First-principles data

HSE06 on r2SCAN geometries gives an H atom (no metal; nearest O at 2.08 and 2.44 Å) with the most spin in its sphere at interstitial H (charge 0; as unbonded H; nearest metals Zn at 2.4 Å, Ga at 2.6 Å, Ga at 2.7 Å, Ga at 2.7 Å and Ga at 2.8 Å) in amorphous Ga-Zn oxide (Ga:Zn = 5:1) (remark: a learned potential made the glass; this form is never the stable one in HSE06) a net s spin on the atom (in its PAW sphere) of 0.334 electrons.
LAK on r2SCAN+rVV10 geometries gives 2H-WSe2 (P63/mmc) with Cl on 1.56% of the Se sites (5.0×10²⁰ cm⁻³) (bulk layered crystal, periodic array of neutral dopants, at the undoped r2SCAN+rVV10 lattice, no spin-orbit coupling) (remark: not checked against measurements) a Fermi level above the conduction band edge (undoped host with as many electrons in rigid bands) of 0.133 eV and a density of states at the Fermi level (undoped host with as many electrons in rigid bands) of 6e+21 per eV per cm³.
ωB97X-D3(BJ) gives gas-phase Nb(N(CH₃)₂)5 + N₂H₄ → Nb(N(CH₃)₂)4(NH₂NH) + HN(CH₃)₂ a Nb-N distance (new bond in the first product) of 2.08 Å, a Nb-N Mayer bond order (new bond in the first product) of 1.33, a Hirshfeld charge on the Nb in the first product of 0.83 e, a H-N distance (new bond in the second product) of 1.01 Å and a H-N Mayer bond order (new bond in the second product) of 0.98.
DFT-PBEsol gives layered hexagonal (held flat) Al0.75Sc0.25N with Hf on 4.17% of the cation sites and C on 4.17% of the anion sites (stress-free, one quasi-random Al34Sc12Hf2C2N46 cell) (remark: not checked against measurements) a lattice constant a of 3.418 Å and a lattice constant c of 4.299 Å.
DFT-PBEsol gives the band of the C-C stretch of CH3 bonded to C (mixed with the rock of CH3 bonded to C; the highest in wavenumber of 4 such; 2 modes per cell) at the reacting site after the step SiH3(NiPr2) → SiH3* + NiPr2* on Ru(0001) (clean) (1.0 nm² per periodic cell) (remark: the product may have lower forms) a mean length of the stretching bonds of 1.525 Å.
DFT-r2SCAN predicts that a single N atom inserted into amorphous W₄N (one cell, deepest site, nearby atoms: W (2.03, 2.06, 2.13, 2.14, 2.16 Å)) (remark: a learned potential made the glass) has a vibrational frequency of N in the fixed host (lowest of three modes) of 493 cm⁻¹, a vibrational frequency of N in the fixed host (middle of three modes) of 527 cm⁻¹ and a vibrational frequency of N in the fixed host (highest of three modes) of 719 cm⁻¹.
HSE06 ΔSCF on r2SCAN+rVV10 geometries gives an F atom (in F3S; bonded to S, and to Hf of the surface; F-S 1.86 Å, F-surface Hf 2.26 Å) of reacted SF4 (split into F3S (on Hf and O) and F (on Hf)) on clean (1̄11) face of HfO₂ in the monoclinic phase (adsorbed at an areal density of 0.76/nm²) (remark: not checked against measurements; other products may be lower) a core-level F 1s binding-energy shift (relative to F bonded to S in gaseous SF4, a mean over 4 such atoms) of -3.32 eV.
r2SCAN with HSE06 band edges predicts that As incorporated on the Zn sublattice (AsZn) in MgSe₈Zn₇ (space group F4̄3m) (ordered alloy, Wyckoff position 4b, coordinated by 4 Se at an average distance of 2.47 Å) (remark: a charge may not be stable; the host's gap may be too narrow) has a transition level above valence band (+2/+1) of 0.13 eV and a transition level below conduction band (+2/+1) of 2.37 eV.
binary-encounter-Bethe (BEB) theory on G0W0 levels//ωB97X-D3(BJ) predicts that gaseous NClBr (name: bromochloronitrogen) (remark: not checked against measurements) has a total electron-impact ionization cross section at 100 eV of 8.85 Å², a total electron-impact ionization cross section at 200 eV of 6.88 Å², a total electron-impact ionization cross section at 500 eV of 3.96 Å² and a total electron-impact ionization cross section at 1000 eV of 2.38 Å².
r2SCAN with semicore states gives an In atom (bonded to 5 O at 2.04 to 2.16 Å) in In₂O₃ (amorphous) (pristine, quenched model 5) (remark: such values missed their lab check, which had only other elements; a learned potential made the glass) a quadrupole coupling C_Q of ¹¹⁵In of 128 MHz.
r2SCAN+rVV10 predicts that the etch step (*O)SiF3 + H2O(g) → *OH + SiF3(OH)(g) (H2O breaking the last Si-O back bond; once the site has reacted with 1 HF) on α-quartz SiO₂(0001) with 9.7 × 10¹⁴ F atoms/cm² (A_cell = 1.44 nm²) (remark: charges from the smooth valence density) has a Bader charge of the reacting Si atom at the transition state of 3.29 e and a Bader charge of the reacting H atom at the transition state of 0.68 e.
rev-vdW-DF2//r2SCAN+rVV10 gives the ligand transfer F* + Si(CH3)3(NMe2) → NMe2* + SiF(CH3)3, which hands NMe2 to the added Al atom (originally bonded to 5 F) on defective α-AlF₃(011̄2) surface with one AlF₃ added as an ad-unit (1.92 nm² slab cell) (remark: not checked against measurements; the product has a lower form) a reaction energy (from the separated reactants to the separated products) of 0.78 eV and a desorption energy of the gaseous product of 1.47 eV.